Simulation summary

| crystal | space group | system | method | remark | result |
|---|---|---|---|---|---|
| K2H6PbO6 | R-3 | Se substituting for O, 1 in 24 | optB88-vdW | doubtful | calculated largest spacing between adjacent energy levels near the Fermi level 1.688 eV |
| ScNiSn | Pnma | (100) surface plane, slab thickness = 6.6 Å | LDA | - | density of states within about 0.2 eV of the Fermi energy 0.648 states/eV per atom |
| Ba2CrO3F | P4/nmm | - | HSE | - | maximum site-projected spin moment 2.500 μB |
| Lu3ScHfN4 | Cm | - | PET-OMat-S (machine-learned potential) | - | ΔE_f -1.67 eV/atom |
| Ti4CO3 | Pm-3m | - | r²SCAN | - | volume 9.8 Å3/atom |
| Hf3Zr3TiN7 | I4mm | C_N (site 5 of 7), 7.14% C doping | optB88-vdW | - | density of states within about 0.4 eV of the Fermi energy 0.337 states/eV per atom |
| Ti2TaNi2Al5 | P4/mbm | (101) surface plane, slab thickness = 3.6 Å | HSE | doubtful: the gap is so narrow that the bands may be crossed or inverted | calculated bandgap 0.08 eV |
| CaIrO4 | P21/c | (010) surface plane, slab thickness = 7.7 Å | HSE | doubtful: this k-mesh is coarse for a metal | VBM depth below vacuum 5.73 eV |